zinc blende boron nitride, nickel at the boron position, -1 charge state, spin-1, near-Cs symmetry by DD-PBE0 on HSE06 geometries -> net spin on all the B atoms 0.05 electrons, net spin on all the N atoms 0.43 electrons, net spin on all the Ni atoms 1.52 electrons